First-principles data

orthorhombic Hf0.5Zr0.5O2 between TiN(111) electrodes with 5.6 more O per nm², Ti atom (bonded to 3 N at 2.01 to 2.09 Å, 2 O at 2.11 to 2.36 Å and 1 F at 2.56 Å; bonded to the added F; in the electrode's outer plane that the polarization points towards) at interstitial F (2.4 Å into the orthorhombic Hf0.5Zr0.5O2 from the electrode's outer plane that the polarization points towards) in a stack
functional: r²SCAN
remark: one small model of the interface; the oxide has a head-to-head domain wall
Bader partial charge q of titanium (ground state): 1.74 e

hexagonal ZrB2 [P6/mmm], titanium in an interstitial position
functional: r²SCAN
net Bader charge of titanium: 0.80 e
μ(Ti): 0 μ_B
V_rel: 24.4 Å3
d_min(Ti-Zr): 1.93 angstrom
d_min(Ti-B): 2.12 angstrom

amorphous HfO2 with 6.7 OH groups/nm², Ti atom (bonded to 4 O, and to 2 O of the surface) of intact adsorbed Ti(OMe)4, surface concentration Γ = 0.84 nm⁻²
functional: r2SCAN on r2SCAN+rVV10 geometries
remark: one small patch, and a learned potential made the glass; a bond of the surface opens
ground-state partial charge on Ti from Bader analysis: 2.31 e

Si(100)-(2×1) with every dimer capped by one OH and one H, the OH groups aligned on one side of the row, Ti atom (bonded to 4 I, and to O of the surface) of intact adsorbed TiI4, surface concentration Γ = 0.85 nm⁻²
functional: r2SCAN on r2SCAN+rVV10 geometries
remark: the surface is metastable, as it has a lower form; less sure, as electrons probably drifted into a level that the hole pulls down
Bader charge on core-ionised Ti, counting the hole's positive charge: 1.37 e
number of electrons gained by the adsorbate on core-hole formation from Bader analysis, which overestimates the charge transfer: 0.52

hydroxylated anatase TiO2(001), with 4.7 terminal OH per nm², surface Ti atom (bonded to 4 O, and to O of the adsorbate; 1.6 Å below the adsorbate-free surface's top heavy atom) beside the adsorbed product of the step OH* + HCOOH → O2CH* + H2O, coverage 0.78 per nm²
functional: r2SCAN on r2SCAN+rVV10 geometries
remark: the real surface's full reconstruction is left out; the product may have lower forms
ground-state partial charge on Ti from Bader analysis: 2.27 e
Bader charge on core-ionised Ti, counting the hole's positive charge: 2.09 e

4H-SiC, titanium at the silicon position paired with hydrogen in an interstitial position, 4H polytype, charge +1, on the Si site with 4 C at 1.88 to 1.89 Å, atom: Ti with 1 H at 1.88 Å, 4 C at 1.96 to 2.15 Å and 3 Si at 2.56 to 2.57 Å, part of the defect
functional: r²SCAN
ground-state q_Bader(Ti): 1.68 e